Calculations on the Al_{Hf}-Nb_{Hf} associate in baddeleyite-type hafnium oxide (charge +1, spin 1/2, about C1 symmetry, nucleus: O with 1 Al at 1.84 Å and 2 Hf at 2.04 to 2.14 Å, 2.65 Å from the atom with the most spin) with PBEsol on HSE06 geometries (remark: a lower, rearranged state exists) yield an isotropic ¹⁷O hyperfine coupling a of -7.62 MHz, an axial ¹⁷O hyperfine coupling b (A∥ = a + 2b) of -14.4 MHz, a quadrupole coupling eQVzz/h of ¹⁷O of -1.01 MHz and a net spin on the atom (in its Voronoi cell) of 0.092 electrons.